* ThB2C [No. 166]: r2SCAN D_calc 8.89 g/cm^3, signed distance to the hull of all other phases (positive above) -6 meV/atom, cohesive energy 7.08 eV per atom, DOS(E_F) 0.17 per eV per atom
* Cs2KSb2Cl9 [No. 164]: r2SCAN+rVV10 D_calc 3.27 g/cm^3, signed distance to the hull of all other phases (positive above) 22 meV/atom, cohesive energy 3.09 eV per atom
* Mn3FeP4 [No. 6]: r2SCAN D_calc 5.93 g/cm^3, signed distance to the hull of all other phases (positive above) 4 meV/atom, cohesive energy 4.01 eV per atom, DOS(E_F) 0.36 per eV per atom
* Mg4VO5 [No. 87]: r2SCAN+U D_calc 3.99 g/cm^3, signed distance to the hull of all other phases (positive above) 12 meV/atom
* GdIrIn [No. 189]: r2SCAN D_calc 11.92 g/cm^3, signed distance to the hull of all other phases (positive above) -11 meV/atom, cohesive energy 5.28 eV per atom, DOS(E_F) 0.65 per eV per atom
* Rb2LiAsO4 [Cmc21]: r2SCAN D_calc 3.93 g/cm^3, signed distance to the hull of all other phases (positive above) -8 meV/atom, cohesive energy 4.11 eV per atom
* Ti8ON [No. 123]: r2SCAN D_calc 4.81 g/cm^3, signed distance to the hull of all other phases (positive above) 108 meV/atom, cohesive energy 5.45 eV per atom, DOS(E_F) 1.07 per eV per atom
* Pb2Sb2Te5 [No. 164]: r2SCAN+rVV10 D_calc 7.13 g/cm^3, signed distance to the hull of all other phases (positive above) 10 meV/atom, cohesive energy 2.96 eV per atom
* La3Ru8B6 [No. 69]: r2SCAN D_calc 8.98 g/cm^3, signed distance to the hull of all other phases (positive above) 42 meV/atom, cohesive energy 6.32 eV per atom, DOS(E_F) 0.70 per eV per atom
* Ga5As3Se3 [No. 25]: r2SCAN D_calc 5.08 g/cm^3, signed distance to the hull of all other phases (positive above) 6 meV/atom, cohesive energy 3.32 eV per atom
* Li2ZnSiO4 [Pmn21], no spin: r2SCAN D_calc 3.54 g/cm^3, cohesive energy 5.08 eV per atom
* La4Mg3In [No. 166]: r2SCAN D_calc 4.94 g/cm^3, signed distance to the hull of all other phases (positive above) 12 meV/atom, cohesive energy 3.17 eV per atom, DOS(E_F) 1.14 per eV per atom
* Ba2ZnP2 [No. 72]: r2SCAN D_calc 4.65 g/cm^3, signed distance to the hull of all other phases (positive above) -53 meV/atom, cohesive energy 3.57 eV per atom
* Pd2PtP [No. 62]: r2SCAN D_calc 12.28 g/cm^3, signed distance to the hull of all other phases (positive above) 27 meV/atom, cohesive energy 4.76 eV per atom, DOS(E_F) 0.37 per eV per atom
* Zr8C3N4 [C2/m]: r2SCAN D_calc 6.82 g/cm^3, signed distance to the hull of all other phases (positive above) 24 meV/atom, cohesive energy 7.33 eV per atom, DOS(E_F) 0.18 per eV per atom
* Ni2GaS3 [I-4m2]: r2SCAN D_calc 4.54 g/cm^3, signed distance to the hull of all other phases (positive above) 75 meV/atom, cohesive energy 4.04 eV per atom, DOS(E_F) 0.54 per eV per atom
* LaUO4 [I41/amd]: r2SCAN D_calc 8.83 g/cm^3, signed distance to the hull of all other phases (positive above) 70 meV/atom, cohesive energy 7.14 eV per atom
* SrNb2O6 [No. 62]: r2SCAN D_calc 5.16 g/cm^3, signed distance to the hull of all other phases (positive above) -31 meV/atom, cohesive energy 6.65 eV per atom; vs measured: SrNb2O6 (monoclinic, P21/c): density = 5.11 g/cm³ (298 K)
* Sr5ZnNb36O96 [No. 5]: r2SCAN D_calc 5.02 g/cm^3, signed distance to the hull of all other phases (positive above) 26 meV/atom, cohesive energy 6.66 eV per atom
* Sr3MgZr4(AsO4)8 [No. 8]: PBEsol D_calc 4.20 g/cm^3, signed distance to the hull of all other phases (positive above) 77 meV/atom
* Ag4SnSe5 [No. 87]: r2SCANh D_calc 7.19 g/cm^3, signed distance to the hull of all other phases (positive above) 68 meV/atom
* Ir2ZrSi [Cmcm]: r2SCAN D_calc 13.49 g/cm^3, signed distance to the hull of all other phases (positive above) 35 meV/atom, cohesive energy 7.14 eV per atom, DOS(E_F) 0.56 per eV per atom
* Sc15In16VS48 [No. 1]: HSE06+D3 D_calc 3.84 g/cm^3, signed distance to the hull of all other phases (positive above) 54 meV/atom
* Y36W5SbO72 [P-1]: r2SCAN D_calc 5.82 g/cm^3, signed distance to the hull of all other phases (positive above) 5 meV/atom, cohesive energy 7.05 eV per atom, DOS(E_F) 0.20 per eV per atom
* Sr11MgV24O72 [Pm]: r2SCAN D_calc 4.18 g/cm^3, signed distance to the hull of all other phases (positive above) 12 meV/atom, cohesive energy 5.93 eV per atom
* ZnBeSe2 [No. 122]: r2SCAN+rVV10 D_calc 4.93 g/cm^3, signed distance to the hull of all other phases (positive above) 9 meV/atom, cohesive energy 3.62 eV per atom
* NaYSe2 [No. 166]: r2SCAN+rVV10 D_calc 4.46 g/cm^3, signed distance to the hull of all other phases (positive above) -156 meV/atom, cohesive energy 4.72 eV per atom
* Y3Sb2Se [No. 71]: r2SCAN+rVV10 D_calc 5.91 g/cm^3, signed distance to the hull of all other phases (positive above) -2 meV/atom, cohesive energy 5.19 eV per atom, DOS(E_F) 0.28 per eV per atom
* Sc2Mg2Hf [I4/mmm]: r2SCAN D_calc 4.55 g/cm^3, signed distance to the hull of all other phases (positive above) -2 meV/atom, cohesive energy 3.60 eV per atom, DOS(E_F) 0.73 per eV per atom
* Sr2OCl2 [No. 72]: r2SCAN+rVV10 D_calc 3.56 g/cm^3, signed distance to the hull of all other phases (positive above) 42 meV/atom, cohesive energy 4.82 eV per atom
* Sc4RhCu3 [Im-3m]: r2SCAN D_calc 5.83 g/cm^3, signed distance to the hull of all other phases (positive above) 12 meV/atom, cohesive energy 4.61 eV per atom, DOS(E_F) 0.65 per eV per atom
* NiIn31Te16S32 [Cm]: r2SCAN+rVV10 D_calc 4.52 g/cm^3, signed distance to the hull of all other phases (positive above) 55 meV/atom, cohesive energy 3.41 eV per atom